First-principles data

WS₂/WSe₂ vdW heterojunction by HSE06 with r2SCAN's spin-orbit shift => computed Eg(bottom layer) 1.72 eV, computed Eg(top layer) 2.04 eV
Cu₂CdSiS₄ (010)/Sb₂Te₂Se (0001) stack by r2SCAN+rVV10 => work of separation (WoS) 0.270 J/m^2, minimum distance across the interface d_min 3.52 Å, interfacial dipole shift 0.0321 eV
P63/mmc Co(10-10) on P4mm BaTiO3(100) by r2SCAN+rVV10 (remark: this method failed a lab check: work of separation) => work of separation (WoS) 1.93 J/m^2
GeSi7 [R3m] by derived from HSE06 and from an estimate of the branch point (r2SCAN) => shifted CNL position E_CNL − EC -1.032 eV